At the HSE06 ΔSCF level, an added F atom (bonded to 1 Ga at 1.97 Å, 1 Zn at 2.14 Å and 1 In at 2.21 Å; 3.0 Å into the amorphous InGaZnO4 from the interface) at an O vacancy with added H and F (charge +2; 2.9 Å into the amorphous InGaZnO4 from the interface) in a stack of amorphous SiO2 on an amorphous InGaZnO4 substrate (remark: atoms' shifts narrowly missed their lab check; one small model of the interface; includes a wider rearrangement of the stack) shows a F 1s photoelectron binding energy E_b (from the a-InGaZnO4 valence-band top, scale anchored to one experimental line) of 683.20 eV. According to r2SCAN-D4//rev-vdW-DF2, the sublimation Ta2(C3H9NSi)2(NMe2)6(s) → Ta2(C3H9NSi)2(NMe2)6(g) (C3H9NSi has SMILES C[Si](C)(C)[N-2]) (P-1 molecular crystal with 6 formula units in the primitive unit cell) (remark: the same calculation in rev-vdW-DF2 missed its lab check on differences between like compounds) has a static energy of sublimation ΔE_sub, phonons and molecular vibrations excluded of 121.1 kJ mol⁻¹, a heat of sublimation at 298 K (approximated as static energy − 2RT) of 116.2 kJ mol⁻¹ and a static sublimation energy (D4 dispersion term only) of 88.0 kJ mol⁻¹. According to LAK ΔSCF on r2SCAN geometries, a Ga atom (with a share of the trapped electrons; neighbours O at 1.83, 2.02 and 2.05 Å; nearest metal Zn at 2.37 Å; 1.56 Å from the defect) at an O vacancy holding one H (charge -1; as H on metal; the missing O was bonded to 2 Ga and 1 Zn; nearest metals Ga at 1.6 Å, Zn at 1.7 Å, Ga at 1.9 Å, Ga at 2.9 Å and Zn at 3.4 Å) in amorphous InGaZnO_x (In/Ga/Zn molar ratio 1/3/2) (remark: not checked against measurements; a learned potential made the glass; it may ionize in a larger cell; metals trap two of the electrons, and in HSE06 such forms are almost never as stable as charge +1; without the cell's charged background, about 0.2 eV higher per unit of positive charge) has a ΔE_B(Ga 2p) with respect to the pristine-film Ga average of -0.93 eV. According to r2SCAN on HSE06 geometries, the Au_Si–Li_i pair in Si (charge +1, spin 3/2, about C3v symmetry, nucleus: Si with 3 Si at 2.34 Å and 1 Au at 2.42 Å, 2.42 Å from the atom with the most spin) (remark: the ground state is unsure) has a N↑ − N↓ in the atom's Voronoi cell of 0.242 electrons.